Be1 Br4 Cu2 [No. 121] was studied in GGA-PBEsol, where its average ε_∞ equals 4.508, its zero-frequency electronic refractive index (directional average) equals 2.123 and its double refraction (n_e − n_o) equals -0.017.